DFT results

## hydroxylated α-cristobalite SiO2(101) (4.9 OH/nm², single silanols), etch step (*O)3SiF + SF4(g) → (*O)2SiF2 + *OSF3 (SF4 breaking the Si-O back bond), simulation cell of 1.63 nm²
HSE06-D3(BJ)//r2SCAN+rVV10 results
theoretical gap of the thin slab with its surface states (before the step): 7.75 eV
highest occupied level of the slab (before the step, relative to vacuum): -9.15 eV
lowest unoccupied level of the slab (before the step, relative to vacuum): -1.40 eV
theoretical gap of the thin slab with its surface states (at the transition state): 6.14 eV
theoretical gap of the thin slab with its surface states (with the products adsorbed): 6.79 eV